First-principles data

* B2 NiGa in Pm-3m: DFT-PBE elastic constant C44 80.02 GPa, Drude plasma energy (mean over directions) 7.050 eV, resistivity times mean free path, ρλ (mean over directions) 7.247 10⁻¹⁶ Ω m², Poisson's ratio (Hill average) 0.376